amorphous oxide with a metal composition of In:Ga:Zn = 2:1:2, Ga atom (bonded to 6 O; to 5 O without the defect; 2.45 Å from the defect) at interstitial H (charge +1; as a hydroxyl; nearest metals Zn at 2.3 Å, Ga at 2.5 Å, Zn at 2.5 Å, In at 2.7 Å and Ga at 2.9 Å) by r²SCAN (remark: not checked against measurements; a learned potential made the glass; without the cell's charged background, about 0.2 eV higher per unit of positive charge; with the core hole its sign may differ) -> Ga 1s binding energy shift without final-state effects, relative to the Ga average in the defect-free film -0.23 eV, initial-state Ga 1s core-level binding energy shift relative to the same atom in the defect-free structure -0.04 eV
amorphous phase of InGaZnO₄ (3 K/ps quench), Ga atom (bonded to 4 O; 3.74 Å from the defect) at an O vacancy (charge 0; the missing O was bonded to 1 In, 1 Ga and 1 Zn; nearest metals Ga at 1.6 Å, Zn at 1.6 Å, In at 1.9 Å, Ga at 3.5 Å and Ga at 3.6 Å) by r²SCAN (remark: not checked against measurements; a learned potential made the glass; with the core hole its sign may differ) -> Ga 1s binding energy shift without final-state effects, relative to the Ga average in the defect-free film 0.17 eV, initial-state Ga 1s core-level binding energy shift relative to the same atom in the defect-free structure -0.01 eV
amorphous oxide of In and Ga in the atomic ratio 1:5, Ga atom (neighbours O at 1.84, 1.85, 1.87 and 1.89 Å; nearest metal Ga at 3.17 Å; 3.3 Å from the defect) at interstitial H (charge +1; as a hydroxyl; nearest metals Ga at 2.4 Å, Ga at 2.5 Å, Ga at 2.6 Å, Ga at 2.8 Å and Ga at 3.1 Å) by r²SCAN (remark: not checked against measurements; a learned potential made the glass; includes a lasting rearrangement of the glass; without the cell's charged background, about 0.2 eV higher per unit of positive charge; with the core hole its sign may differ) -> Ga 1s binding energy shift without final-state effects, relative to the Ga average in the defect-free film 0.01 eV, initial-state Ga 1s core-level binding energy shift relative to the same atom in the defect-free structure -0.33 eV
amorphous oxide of In and Ga in the atomic ratio 1:2, Ga atom (bonded to 5 O; 3.96 Å from the defect) at an O vacancy (charge 0; the missing O was bonded to 3 In and 1 Ga; nearest metals In at 1.7 Å, Ga at 2.1 Å, In at 2.3 Å, In at 2.4 Å and Ga at 3.0 Å) by r²SCAN (remark: not checked against measurements; a learned potential made the glass; with the core hole its sign may differ) -> Ga 1s binding energy shift without final-state effects, relative to the Ga average in the defect-free film -0.24 eV, initial-state Ga 1s core-level binding energy shift relative to the same atom in the defect-free structure -0.08 eV
amorphous oxide of Ga and Zn in the atomic ratio 2:1, Ga atom (bonded to 4 O; 3.06 Å from the defect) at interstitial H (charge -1; as a hydroxyl; nearest metals Zn at 2.2 Å, Zn at 2.5 Å, Ga at 2.5 Å, Ga at 2.7 Å and Ga at 2.7 Å) by r²SCAN (remark: not checked against measurements; a learned potential made the glass; the structure isn't a minimum in HSE06; metals trap two of the electrons; includes a lasting rearrangement of the glass; without the cell's charged background, about 0.2 eV higher per unit of positive charge; with the core hole its sign may differ) -> Ga 1s binding energy shift without final-state effects, relative to the Ga average in the defect-free film -0.25 eV, initial-state Ga 1s core-level binding energy shift relative to the same atom in the defect-free structure 0.04 eV
amorphous In-Ga-Zn oxide (In:Ga:Zn = 1:4:1), Ga atom (bonded to 4 O; 3.94 Å from the defect) at interstitial H (charge +1; as a hydroxyl; nearest metals Ga at 2.4 Å, In at 2.7 Å, Ga at 3.0 Å, Zn at 3.1 Å and Ga at 3.4 Å) by r²SCAN (remark: not checked against measurements; a learned potential made the glass; without the cell's charged background, about 0.2 eV higher per unit of positive charge; with the core hole its sign may differ) -> Ga 1s binding energy shift without final-state effects, relative to the Ga average in the defect-free film -0.31 eV, initial-state Ga 1s core-level binding energy shift relative to the same atom in the defect-free structure 0.00 eV
amorphous oxide with a metal composition of In:Ga:Zn = 3:2:1, Ga atom (bonded to 4 O; 2.65 Å from the defect) at an O vacancy (charge +2; the missing O was bonded to 1 In, 2 Ga and 1 Zn; nearest metals In at 2.3 Å, Zn at 2.4 Å, Ga at 2.6 Å, Ga at 2.7 Å and Ga at 3.1 Å) by r²SCAN (remark: not checked against measurements; a learned potential made the glass; without the cell's charged background, about 0.2 eV higher per unit of positive charge; with the core hole its sign may differ) -> Ga 1s binding energy shift without final-state effects, relative to the Ga average in the defect-free film 0.32 eV, initial-state Ga 1s core-level binding energy shift relative to the same atom in the defect-free structure 0.27 eV
amorphous oxide with a metal composition of In:Ga:Zn = 1:2:1, Ga atom (bonded to 4 O; 3.33 Å from the defect) at interstitial H (charge -1; as a hydroxyl; nearest metals Ga at 2.4 Å, Ga at 2.5 Å, In at 3.1 Å, Ga at 3.3 Å and Ga at 3.3 Å) by r²SCAN (remark: not checked against measurements; a learned potential made the glass; metals trap two of the electrons, and in HSE06 such forms are almost never as stable as charge +1; includes a lasting rearrangement of the glass; without the cell's charged background, about 0.2 eV higher per unit of positive charge; with the core hole its sign may differ) -> Ga 1s binding energy shift without final-state effects, relative to the Ga average in the defect-free film 0.29 eV, initial-state Ga 1s core-level binding energy shift relative to the same atom in the defect-free structure 0.14 eV
amorphous oxide with a metal composition of In:Ga:Zn = 4:1:1, Ga atom (bonded to 4 O; 3.18 Å from the defect) at interstitial H (charge -1; as a hydroxyl; nearest metals Zn at 2.4 Å, In at 2.7 Å, In at 3.1 Å, Ga at 3.1 Å and Ga at 3.2 Å) by r²SCAN (remark: not checked against measurements; a learned potential made the glass; it may ionize in a larger cell; metals trap two of the electrons, and in HSE06 such forms are almost never as stable as charge +1; includes a lasting rearrangement of the glass; without the cell's charged background, about 0.2 eV higher per unit of positive charge; with the core hole its sign may differ) -> Ga 1s binding energy shift without final-state effects, relative to the Ga average in the defect-free film -0.21 eV, initial-state Ga 1s core-level binding energy shift relative to the same atom in the defect-free structure -0.01 eV
amorphous oxide of Ga and Zn in the atomic ratio 1:1, Ga atom (bonded to 4 O; to 5 O without the defect; 2.75 Å from the defect) at interstitial H (charge -1; as a hydroxyl; nearest metals Ga at 2.5 Å, Zn at 2.6 Å, Zn at 2.7 Å, Ga at 2.7 Å and Ga at 3.6 Å) by r²SCAN (remark: not checked against measurements; a learned potential made the glass; metals trap two of the electrons; includes a lasting rearrangement of the glass; without the cell's charged background, about 0.2 eV higher per unit of positive charge; with the core hole its sign may differ) -> Ga 1s binding energy shift without final-state effects, relative to the Ga average in the defect-free film 0.31 eV, initial-state Ga 1s core-level binding energy shift relative to the same atom in the defect-free structure 0.60 eV
amorphous oxide of Ga and Zn in the atomic ratio 5:1, Ga atom (bonded to 5 O; 3.54 Å from the defect) at an O vacancy holding one H (charge +1; as H on metal; the missing O was bonded to 3 Ga; nearest metals Ga at 1.6 Å, Ga at 2.0 Å, Ga at 3.0 Å, Ga at 3.1 Å and Zn at 3.3 Å) by r²SCAN (remark: not checked against measurements; a learned potential made the glass; includes a lasting rearrangement of the glass; without the cell's charged background, about 0.2 eV higher per unit of positive charge; with the core hole its sign may differ) -> Ga 1s binding energy shift without final-state effects, relative to the Ga average in the defect-free film -0.36 eV, initial-state Ga 1s core-level binding energy shift relative to the same atom in the defect-free structure -0.31 eV
Ga₂O₃ (amorphous), Ga atom (bonded to 4 O; 3.87 Å from the defect) at an O vacancy holding one H (charge -1; as H on metal; the missing O was bonded to 3 Ga; nearest metals Ga at 1.7 Å, Ga at 1.7 Å, Ga at 2.0 Å, Ga at 3.3 Å and Ga at 3.3 Å) by r²SCAN (remark: not checked against measurements; a learned potential made the glass; metals trap two of the electrons; without the cell's charged background, about 0.2 eV higher per unit of positive charge; with the core hole its sign may differ) -> Ga 1s binding energy shift without final-state effects, relative to the Ga average in the defect-free film -0.04 eV, initial-state Ga 1s core-level binding energy shift relative to the same atom in the defect-free structure 0.01 eV
amorphous oxide with a metal composition of In:Ga:Zn = 2:3:1, Ga atom (neighbours O at 1.88, 1.90 and 1.90 Å; H at 1.53 Å; nearest metal Ga at 3.06 Å; 1.53 Å from the defect) at interstitial H (charge -1; as H on metal; nearest metals Ga at 1.5 Å, Ga at 2.4 Å, Ga at 2.8 Å, Ga at 3.1 Å and Ga at 3.3 Å) by r²SCAN (remark: not checked against measurements; a learned potential made the glass; usually not the lowest form at this charge; includes a lasting rearrangement of the glass; without the cell's charged background, about 0.2 eV higher per unit of positive charge; with the core hole its sign may differ) -> Ga 1s binding energy shift without final-state effects, relative to the Ga average in the defect-free film 0.04 eV, initial-state Ga 1s core-level binding energy shift relative to the same atom in the defect-free structure -0.50 eV
amorphous In-Ga-Zn oxide (In:Ga:Zn = 2:1:1), Ga atom (bonded to 4 O; 3.10 Å from the defect) at interstitial H (charge +1; as a hydroxyl; nearest metals Ga at 2.3 Å, In at 2.6 Å, In at 2.8 Å, Ga at 3.1 Å and In at 3.2 Å) by r²SCAN (remark: not checked against measurements; a learned potential made the glass; includes a lasting rearrangement of the glass; without the cell's charged background, about 0.2 eV higher per unit of positive charge; with the core hole its sign may differ) -> Ga 1s binding energy shift without final-state effects, relative to the Ga average in the defect-free film 0.13 eV, initial-state Ga 1s core-level binding energy shift relative to the same atom in the defect-free structure -0.18 eV
amorphous oxide of In and Ga in the atomic ratio 2:1, Ga atom (bonded to 4 O; 3.75 Å from the defect) at an O vacancy holding one H (charge +1; as H on metal; the missing O was bonded to 1 In and 2 Ga; nearest metals In at 1.6 Å, Ga at 1.9 Å, Ga at 3.2 Å, In at 3.2 Å and Ga at 3.3 Å) by r²SCAN (remark: not checked against measurements; a learned potential made the glass; includes a lasting rearrangement of the glass; without the cell's charged background, about 0.2 eV higher per unit of positive charge; with the core hole its sign may differ) -> Ga 1s binding energy shift without final-state effects, relative to the Ga average in the defect-free film -0.10 eV, initial-state Ga 1s core-level binding energy shift relative to the same atom in the defect-free structure -0.36 eV
amorphous In-Ga-Zn oxide (In:Ga:Zn = 2:1:3), Ga atom (bonded to 5 O; to 4 O without the defect; 2.38 Å from the defect) at an O vacancy (charge +2; the missing O was bonded to 1 Ga and 2 Zn; nearest metals Zn at 2.0 Å, Ga at 2.4 Å, Zn at 2.7 Å, Zn at 2.8 Å and Ga at 3.3 Å) by r²SCAN (remark: not checked against measurements; a learned potential made the glass; includes a lasting rearrangement of the glass; without the cell's charged background, about 0.2 eV higher per unit of positive charge; with the core hole its sign may differ) -> Ga 1s binding energy shift without final-state effects, relative to the Ga average in the defect-free film 0.62 eV, initial-state Ga 1s core-level binding energy shift relative to the same atom in the defect-free structure 0.78 eV